Computed values

zincblende indium phosphide (F4̄3m, No. 216), native P interstitial, charge state 0, Cs symmetry
functional: r²SCAN
bond length P-P (at the defect, 64-site cell, one k-point): 2.135 Å
net spin moment: 1 μB